- MoO2Cl2, N substituting for O (site 2 of 2) in a sheet, 12.5% N: r2SCAN electron affinity χ 7.53 eV
- ordered GeS0.4Se0.4Te0.2(010) slab (space group Cm, no. 8), 7.8-Å-thick slab: LDA electron affinity χ 4.32 eV
- CdBiS2Cl (space group C2/m), (110) surface, 11.3 Å film: r²SCAN+D3(BJ) electron affinity χ 3.83 eV
- Ca2BiF (space group P4/nmm), (001) surface, 8.8 Å film: SCAN+rVV10 electron affinity χ 2.34 eV
- TlO3Cl (space group R3m), (11-20) surface, 8.9 Å film: HSE06 electron affinity χ 1.99 eV
- YbAl2Ge2(0001) slab (space group P-3m1, no. 164), 6.7-Å-thick slab: r2SCAN (remark: 4f levels left out) electron affinity χ 3.94 eV
- IrPS3Se (space group C2/m, no. 12), 2D slab, number of layers: 2: TASK electron affinity χ 3.93 eV
- HfSeHBr, neutral selenium-site vacancy in a sheet, supercell of 36 atoms: HSE06 (remark: doubtful) electron affinity χ 3.90 eV
- Be2Zn3SSe4(010) slab (space group Cm, no. 8), 5.7-Å-thick slab: PBEsol electron affinity χ 3.96 eV
- K2MgH3F(100) slab (space group Immm, no. 71), 9.9-Å-thick slab: r²SCAN+D4 electron affinity χ 0.52 eV
- ordered WS1.5Se0.5 (space group P21/m, no. 11), 2D slab, number of layers: 2: vdW-DF-cx electron affinity χ 3.73 eV
- ordered GaTe0.25Se0.25S0.5, 2D slab: HSE06 (remark: doubtful) electron affinity χ 3.51 eV
- GaAlP2 (space group R-3m), (11-20) surface, 3.8 Å film: LDA electron affinity χ 4.60 eV
- γ-H4NI, 2D slab, thickness 1 layer: LDA electron affinity χ 2.47 eV
- CsCu2Cl2I(100) slab (space group P21/m, no. 11), 14.1-Å-thick slab: GAM electron affinity χ 2.34 eV
- K2SrCd2O4(010) slab (space group C2/m, no. 12), 3.7-Å-thick slab: HISS electron affinity χ 1.18 eV
- Ag3Te (space group P63/mmc), (10-10) surface, 10.7 Å film: HSE06 electron affinity χ 4.40 eV
- RbLi2BiCl6(11-20) slab (space group R-3, no. 148), 9.9-Å-thick slab: HSE06 (remark: doubtful: the cell's symmetry or starting geometry may have kept it from a lower structure) electron affinity χ 3.38 eV
- BiAsSe3 (space group R3m), sheet, 3 layers: r²SCAN+rVV10 electron affinity χ 5.05 eV
- Ti2AlO5(001) slab (space group Cmcm, no. 63), 9.7-Å-thick slab: BLYP+U electron affinity χ 3.12 eV
- Ga3Al2PAs4 (space group Cm), (010) surface, 8.0 Å film: HISS+SOC electron affinity χ 3.92 eV
- RbGeF2Cl(010) slab (space group P21/m, no. 11), 15.0-Å-thick slab: PBEsol electron affinity χ 2.56 eV
- Sr2CaBN3(110) slab (space group P4/mmm, no. 123), 13.0-Å-thick slab: LDA electron affinity χ 2.01 eV
- IrF3(11-20) slab (space group R-3c, no. 167), 7.4-Å-thick slab: r²SCAN+SOC electron affinity χ 6.26 eV
- ScTaO4 (space group Pmn21), (100) surface, 5.9 Å film: rMS-RPBEl electron affinity χ 2.30 eV
- Pb2CdSTe2(11-20) slab (space group P-3m1, no. 164), 4.3-Å-thick slab: HSEsol electron affinity χ 3.65 eV
- CsTiSeS2(100) slab (space group P-1, no. 2), 21.5-Å-thick slab: AM05 electron affinity χ 3.92 eV
- Sn2PtS4Se2, neutral tin-site vacancy (next to 3 S and 3 Se) in a sheet, supercell of 27 atoms: rev-vdW-DF2 (remark: doubtful) electron affinity χ 5.40 eV
- In2Sb4Se4Te5 (space group Cm, no. 8), 2D slab, thickness 1 layer: rVV10 (remark: doubtful) electron affinity χ 4.96 eV
- β-TeI, 2D slab, number of layers: 2: r²SCAN+D3(BJ) electron affinity χ 4.86 eV
- delafossite ScCuO2 (space group R-3m), (11-20) surface, 6.4 Å film: HSE06 electron affinity χ 1.53 eV
- ordered Ga0.6Al0.4As0.4Sb0.6(100) slab (space group I-4m2, no. 119), 4.2-Å-thick slab: PBEsol (remark: doubtful: the cells may differ in a second way, such as a distortion that only some of them made, so their differences needn't come from the stated change) electron affinity χ 4.04 eV